## Ag3 Mn1 in Pm-3m, lattice parameters set to MnPt₃ values
GGA-PBEsol results
bulk modulus K: 202 GPa

## Y2AuMg in Fm-3m
HSE results
electronic density of states near the Fermi level (within about 0.2 eV): 0.561 states/eV per atom
mean magnitude of the group velocity on the Fermi surface: 5.476 10⁵ m/s

## Fe6IrGa in R-3m
r2SCAN+rVV10 results
total magnetic moment per atom: 2.17 Bohr magnetons per atom

## F1 Rb1 in R3m
SOGGA results
remark: doubtful
direction-averaged hole mass mh (harmonic mean): 3.828 m_e

## Ni4BPb in P4/mmm
GGA-PBEsol results
ΔEf: -0.01 eV per atom

## Hf1 N4 Nb3 in C2/m
vdW-DF-cx results
volume per atom: 11.1 A^3/atom

## Co4 Cu1 Se8 in F-43m, (111) plane strained biaxially by +1%, remaining dimensions unchanged
GAM results
theoretical energy gap: 0.00 eV

## dhcp Pd in P63/mmc
LDA results
remark: doubtful: the differences between the cells may be largely numerical noise or rounding
bulk modulus K: 226 GPa
measured: Pd (Fm-3m): bulk modulus = 180.8 GPa (298 K, isothermal)